C2Hf3N3Ti2 (space group Imm2), (010) facet, 4.5-Å-thick slab by LDA (remark: doubtful: it includes the strain energy of another functional's geometry) => surface energy per unit area 2.15 J/m2
AsBa2GePt6 (space group R-3m) by HSE06 => computed bandgap 0.00 eV
RhSnSr (space group P4/nmm), (100) facet, 9.0-Å-thick slab by MS-PBEl => mean density of states in a window of roughly ±0.2 eV centred on EF 0.504 states/eV per atom
ClHOTh (space group R-3m), neutral Cl monovacancy (V(Cl)), 32-atom supercell, referenced to the pure elements by rVV10 => formation enthalpy 4.40 eV
Ge5Si3 (space group Pm) by HSE06 => computed largest Eg near the Fermi energy 0.801 eV, computed occupied-unoccupied gap 0.801 eV
Nb3Rh7 (space group P-1), neutral interstitial N atom (N(i)), supercell of 30 atoms, under niobium-rich conditions by PET-MAD-S 1.6 (machine-learned potential) => formation enthalpy -0.09 eV
Ge2Li4OS5 (space group Cm) by HSE06 => ΔHf -1.06 eV atom⁻¹
BC8 Si, substitutional Mg dopant (Mg(Si)), site fraction 1/64 by rev-vdW-DF2 => computed occupied-unoccupied gap 0.000 eV
La2PdNiCu (space group P21/m), (010) surface, 4.1 Å film by HSEsol (remark: doubtful: it includes the strain energy of another functional's geometry) => surface energy per unit area 1.09 J/m2
AgInSe4Si (space group I-4) by r²SCAN => cell parameter a 5.811 Å, unit-cell parameter c 10.80 Å
In6NP4As (space group R3), Si substituting for P (site 2 of 2), 1 in 8 by SOGGA11 => computed occupied-unoccupied gap 0.000 eV
AlGeN2Ti4 (space group P-6m2), (11-20) facet, 4.5-Å-thick slab by HSE06 => mean density of states in a window of roughly ±0.2 eV centred on EF 0.488 states/eV per atom
CrRuTa6 (space group I4/mmm) by HSE12s => mean density of states in a window of roughly ±0.4 eV centred on EF 0.565 states/eV per atom
Ir2Zr (space group I4_1/amd), (001) facet, 12.3-Å-thick slab by PBEsol => work function 4.65 eV
In7NiSe8 (space group Cm), pair arrangement: intermediate by optPBE-vdW (remark: doubtful: it includes the strain energy of another functional's geometry) => defect–defect interaction energy (negative if attractive) -0.608 eV
Cl6LuNa3 (space group R-3), neutral Cl self-interstitial (Cl(i)), cell size N_atoms = 30 by PBEsol (remark: doubtful: the cells may differ in a second way, such as a distortion that only some of them made, so their differences needn't come from the stated change) => computed largest Eg near the Fermi energy 3.972 eV, computed occupied-unoccupied gap 0.642 eV